Simulation summary

With optB88-vdW//rev-vdW-DF2, we obtain for Al(CH$_{3}$)ClI* dissociating to AlClI* + CH$_{3}$* on Al/Cu-terminated θ-CuAl$_{2}$ (101) (remark: the same calculation in rev-vdW-DF2 missed its lab check) an activation energy from the adsorbed reactant of 0.55 eV and an E$_{a}$,app (from the gas-phase reactant) of -1.05 eV.
With rev-vdW-DF2, we obtain for the reaction Ni(CH3C(CH2)CH3)Cl* → NiCl* + CH3C(CH2)CH3* on Al-terminated NiAl(100) (remark: this method missed its lab check; a bond is so stretched that an adsorbate may be little more than its pieces; the barrier may be too low, as DFT didn't follow the whole path) an activation energy from the adsorbed reactant of 0.61 eV.
Calculations on the reaction Mo(C6H6)2* → Mo(C6H6)* + C6H6* on Mo/Si-terminated tetragonal MoSi2(110) with rev-vdW-DF2 (remark: this method missed its lab check; DFT didn't follow the whole path) yield an activation energy from the adsorbed reactant of 1.25 eV and an E$_{a}$,app (from the gas-phase reactant) of 0.33 eV.
With rev-vdW-DF2, we obtain for the reaction CH3OH* → CH3O* + H* on Rh(111) precovered with 1.9 (Cp) per nm² (1.57 nm² cell) (remark: this method missed its lab check on clean surfaces' barriers) an activation energy from the adsorbed reactant of 0.66 eV and a reverse activation energy relative to the separately adsorbed products of 0.78 eV.
Calculations on the reaction Ru(C6H6)(chd)* → Ru(chd)* + C6H6* on Al-terminated RuAl(100) precovered with 16.1 H per nm² (1.61 nm² cell, chd: 1,3-cyclohexadiene) with rev-vdW-DF2 (remark: this method missed its lab check on clean surfaces' barriers; DFT didn't follow the whole path) yield an activation energy from the adsorbed reactant of 1.29 eV.
With rev-vdW-DF2, we obtain for AlH(CH$_{3}$)$_{2}$* → Al(CH$_{3}$)$_{2}$* + H* on the Al-terminated Al$_{3}$Ta(110) surface with 8.6 CH$_{3}$O/nm² preadsorbed (periodic surface cell of 1.4 square nanometres) (remark: this method missed its lab check on clean surfaces' barriers; the surface itself rearranges; the layer rearranges into a higher form than its reference, and a lower one may exist; an adsorbed state may be short-lived; the layer has a lower arrangement that the search missed; the barrier may be too low, as DFT didn't follow the whole path) an activation energy from the adsorbed reactant of 0.55 eV.
Calculations on the reaction Ta((CH3)3CN)(N(CH3)2)3* → Ta(CH3C(CH2)(CH3)N)(N(CH3)2)3* + H* on N-terminated ε-TaN(10-11) with RPBE//rev-vdW-DF2 yield an activation energy from the adsorbed reactant of 0.68 eV and an E$_{a}$,app (from the gas-phase reactant) of -0.36 eV.
Calculations on the splitting of surface-bound NH$_{3}$ into surface-bound NH$_{2}$ and one hydrogen adatom on iridium (211) precovered with methylcyclopentadienyl at an areal density of 1.6 nm⁻² (periodic surface cell of 1.82 square nanometres) with optB88-vdW//rev-vdW-DF2 (remark: the same calculation in rev-vdW-DF2 missed its lab check on clean surfaces' barriers) yield an activation energy from the adsorbed reactant of 0.96 eV and a reverse activation energy relative to the separately adsorbed products of 1.62 eV.
With rev-vdW-DF2, we obtain for SiH$_{3}$CH$_{3}$* → CH$_{3}$* + SiH$_{3}$* on NbSi$_{2}$(10-12) with Si termination and a CH$_{3}$O precoverage of 7.8 per nm² (periodic surface cell of 1.53 square nanometres) (remark: this method missed its lab check on clean surfaces' barriers; the surface itself rearranges; an adsorbed state may be short-lived; the layer rearranges into a higher form than its reference, and a lower one may exist; only an estimate, as no saddle converged) an activation energy from the adsorbed reactant of 2.28 eV.
Calculations on SiH$_{2}$Cl$_{2}$* → SiHCl$_{2}$* + H* on the Si-terminated CoSi$_{2}$(111) surface with 3.6 CO/nm² preadsorbed (periodic surface cell of 1.12 square nanometres) with optB88-vdW//rev-vdW-DF2 (remark: the same calculation in rev-vdW-DF2 missed its lab check on clean surfaces' barriers) yield an activation energy from the adsorbed reactant of 0.92 eV, a reverse activation energy relative to the separately adsorbed products of 1.24 eV and an E$_{a}$,app (from the gas-phase reactant) of 0.34 eV.
With rev-vdW-DF2, we obtain for the reaction Ru(hfac)2(CO)2* → Ru(CF3C(O)CC(CF3)O)(hfac)(CO)2* + H* on Ru(0001) precovered with 0.6 hfac per nm² (1.59 nm² cell, hfac: hexafluoroacetylacetonate) (remark: this method missed its lab check on clean surfaces' barriers; an adsorbed state may be short-lived) an activation energy from the adsorbed reactant of 0.88 eV.
Calculations on the surface reaction MoBr$_{4}$_ad → MoBr$_{3}$_ad + Br_ad on Si-terminated Mo$_{3}$Si(110) in the presence of 14.8 coadsorbed H per nm² (periodic surface cell of 1.35 square nanometres) with rev-vdW-DF2 (remark: this method missed its lab check on clean surfaces' barriers; the layer rearranges into a higher form than its reference, and a lower one may exist; an adsorbed state may be short-lived) yield an activation energy from the adsorbed reactant of 0.32 eV.
Calculations on CH$_{3}$CH$_{2}$NCH$_{2}$(ads) → CH$_{2}$CH$_{2}$NCH$_{2}$(ads) + H(ads) on Al-terminated Ni$_{2}$Al$_{3}$(10-11) with rev-vdW-DF2 (remark: this method missed its lab check) yield an activation energy from the adsorbed reactant of 1.65 eV and an E$_{a}$,app (from the gas-phase reactant) of -0.92 eV.
Calculations on CH$_{3}$C(CH$_{2}$)NC(CH$_{2}$)NC(CH$_{2}$)CH$_{3}$* dissociating to CH$_{3}$C(CH)NC(CH$_{2}$)NC(CH$_{2}$)CH$_{3}$* + H* on Al/Cu-terminated η2-CuAl(001) (b < c < a) with optB88-vdW//rev-vdW-DF2 (remark: the same calculation in rev-vdW-DF2 missed its lab check) yield an activation energy from the adsorbed reactant of 1.03 eV.
Calculations on the dissociation of adsorbed SiCl$_{2}$F$_{2}$ into adsorbed SiCl$_{2}$F and F on Ni/Si-terminated NiSi(010) (b < a < c setting) with RPBE//rev-vdW-DF2 (remark: the path may rise further; only an estimate, as no saddle converged; the reactant is unbound in this method, so this means little) yield an activation energy from the adsorbed reactant of 1.06 eV.
Calculations on Mo(NH$_{3}$)(PF$_{3}$)$_{5}$_ads → Mo(NH$_{3}$)(PF$_{3}$)$_{4}$_ads + PF$_{3}$_ads on Mo$_{2}$N(001) (β phase, Mo/N surface termination) with RPBE//rev-vdW-DF2 (remark: a lower path, on which other bonds change too, may exist; only an estimate, as no saddle converged) yield an activation energy from the adsorbed reactant of 1.17 eV.
With optB88-vdW//rev-vdW-DF2, we obtain for the reaction Hf(MeCp)(NH2)* → Hf(NH2)* + (MeCp)* on Hf/N-terminated HfN(100) (remark: the same calculation in rev-vdW-DF2 missed its lab check) an activation energy from the adsorbed reactant of 1.83 eV.
Calculations on the reaction CH3CH2CH3* → CH3CHCH3* + H* on Si/Ti-terminated Ti5Si3(0001) with RPBE//rev-vdW-DF2 (remark: the program warned about an electronic state; the reactant is unbound in this method, so this means little) yield an activation energy from the adsorbed reactant of 0.78 eV.
With optB88-vdW//rev-vdW-DF2, we obtain for the reaction chd* → cyclo[CH2CHCHCHCHCH]* + H* on Mo(110) precovered with 2.3 acac per nm² (1.75 nm² cell, acac: acetylacetonate, chd: 1,3-cyclohexadiene) (remark: the same calculation in rev-vdW-DF2 missed its lab check on clean surfaces' barriers; the layer has a lower arrangement that the search missed) an activation energy from the adsorbed reactant of 0.28 eV.
With rev-vdW-DF2, we obtain for SiH$_{4}$* → SiH$_{3}$* + H* on the Si-terminated NiSi$_{2}$(111) surface with 7.8 CO/nm² preadsorbed (periodic surface cell of 1.15 square nanometres) (remark: this method missed its lab check on clean surfaces' barriers; the surface itself rearranges; the layer rearranges into a lower form than its reference; an adsorbed state may be short-lived; the layer has a lower arrangement that the search missed; counts from the reactant's rearranged layer; the top may be too high, as its layer is in a higher form than the reactant's; the layer is metastable; only an estimate, as no saddle converged) an activation energy from the adsorbed reactant of 0.64 eV.
Calculations on PtF$_{2}$(ads) → PtF(ads) + F(ads) on the Pt(111) surface with rev-vdW-DF2 (remark: this method missed its lab check) yield an activation energy from the adsorbed reactant of 0.28 eV.
Calculations on the reaction CoCp(CO)2* → Co(cyclo[CCHCHCHCH])(CO)2* + H* on Co/Si-terminated CoSi(100) precovered with 14.1 Si per nm² (periodic surface cell of 1.56 square nanometres) with optB88-vdW//rev-vdW-DF2 (remark: the same calculation in rev-vdW-DF2 missed its lab check on clean surfaces' barriers; the surface itself rearranges; the barrier may be too high, as the path starts above the reactants' lowest state) yield an activation energy from the adsorbed reactant of 1.42 eV.
Calculations on the reaction Sc(acac)3* → Sc(acac)2* + acac* on Al/Sc-terminated Al3Sc(111) precovered with 6.9 H per nm² (2.03 nm² cell, acac: acetylacetonate) with RPBE//rev-vdW-DF2 (remark: the search may have missed a lower arrangement of the layer; DFT didn't follow the whole path; the reactant is unbound in this method, so this means little) yield an activation energy from the adsorbed reactant of 0.74 eV.